Calculated properties

According to r²SCAN+U, monoclinic Y₃VO₅(OH)₃ (121̄) [P2₁/m] (outermost layer H (out of O₃H₂), subsurface OH, O₃H (out of O₃H₂) and VO, from the bulk band edges) has a CBM depth below vacuum of 2.0 eV. According to r²SCAN, xenotime yttrium orthophosphate (101) (outermost layer Y, subsurface 2 O, from the bulk band edges) has a CBM depth below vacuum of -1.1 eV.